Task: estimate the rev-vdW-DF2 with spin-orbit coupling result for an antiparallel bilayer of WS2 on MoS2 in AbA CbC stacking (sites lettered from the bottom, anions in capitals, strained to a common lattice, doped by two symmetric gates, carriers at 300 K, atoms held fixed) (remark: not checked against measurements).
Answer: electronic free energy relative to AbA BaB stacking with 3×10¹³ holes per cm² 18.13 meV per unit cell, electronic free energy relative to AbA BaB stacking with 1×10¹³ holes per cm² 18.07 meV per unit cell, electronic free energy relative to AbA BaB stacking with 0.3×10¹³ holes per cm² 18.00 meV per unit cell, electronic free energy relative to AbA BaB stacking with no carriers 17.97 meV per unit cell, electronic free energy relative to AbA BaB stacking with 0.3×10¹³ electrons per cm² 18.00 meV per unit cell and electronic free energy relative to AbA BaB stacking with 1×10¹³ electrons per cm² 18.15 meV per unit cell